1. a-SiO$_{2}$ with an OH site density of 4.1 sites/nm², reaction Mo(CO)6 → Mo(CO)5* + CO at a full inhibitor layer of butyl(dimethylamino)dimethylsilane (bound by SiMe2(nBu)(NMe2) + H* → SiC6H15* + C2H7N; 2.1 per nm²), 1.45 nm² cell, gas at 10 Pa: transition-state theory on r²SCAN+rVV10 (remark: not checked against measurements; one patch of a glass that a learned potential made; the slab has a lower form; with estimated vibrations) activation energy for reaction out of the adsorbed state from the Arrhenius equation at 250 °C 1.66 eV, lg(A/s⁻¹) for the forward reaction of the adsorbed reactant, T = 250 °C 12.1, log10 of the forward rate constant from the adsorbed state (s⁻¹) at 250 °C -3.9, lg(k$_{rev}$/s⁻¹), T = 250 °C 8.4, log10 of the reaction probability per surface collision at 250 °C -17.0